{"compound": "TeSe2", "space_group": "P2_1/c", "method": "r2SCAN+rVV10 shifted to the HSE06 gap", "calculated absorption onset relative to the band gap [eV]": 0.25, "optical absorption edge at 10 μm⁻¹ (direct transitions only) [eV]": 1.86, "direct absorption coefficient at 589 nm [per μm]": 18, "ideal solar cell efficiency η (thickness L = 0.5 μm, direct absorption) [%]": 25.9}
{"compound": "AlGa2V6", "space_group": "P-1", "method": "DFT (r2SCAN)", "average Bader volume of V [Å³]": 12.7, "average Bader volume of Ga [Å³]": 16.3, "average Bader volume of Al [Å³]": 14.2}
{"compound": "BaNiSi", "space_group": "P213", "method": "DFT (r2SCAN)", "calculated energy band gap [eV]": 0.00}
{"compound": "GaInAu2Sr", "space_group": "P4/nmm", "method": "DFT (r2SCAN)", "real permittivity ε′ at 633 nm": -15, "ε″(633 nm)": 15}
{"compound": "Cu2PdBa2", "space_group": "C2/m", "method": "DFT (r2SCAN)", "V_zz(Pd) [×10²¹ V/m²]": 7.80, "asymmetry parameter of the electric field gradient at Pd": 0.20, "size of the Pd NMR quadrupolar coupling C_Q [MHz]": 124, "Pd NQR frequency ν_NQR (highest line) [MHz]": 37.0}
{"compound": "CeMg2Rh3", "space_group": "P-3m1", "method": "DFT (r2SCAN)", "mean atomic volume [Å³/atom]": 16.8}
{"compound": "Ba2PtSbN", "space_group": "P4/mmm", "method": "r2SCAN+rVV10", "reflectance dip wavelength [nm]": 480, "dip reflectivity R_dip [%]": 33}
{"compound": "C16H10F10KNO", "space_group": "P-1", "method": "r2SCAN+rVV10", "size of the O NMR quadrupolar coupling C_Q [MHz]": 11.5, "O NQR frequency ν_NQR (highest line) [MHz]": 3.11, "V_zz(N) [×10²¹ V/m²]": 8.18, "asymmetry parameter of the electric field gradient at N": 0.23, "size of the N NMR quadrupolar coupling C_Q [MHz]": 4.04, "N NQR frequency ν_NQR (highest line) [MHz]": 3.26}